DFT results

r2SCAN gives Pd₄GeSi (P6̄) (-0.75% biaxial strain in the (0001) plane) a strain component in the direction normal to (0001) of 1.210 %.

PBEsol predicts that CaGa₂PbO₆ (R3̄) (at 3 GPa) (remark: doubtful) has a harmonic average of the effective mass of holes over crystal directions of 2.300 m_e.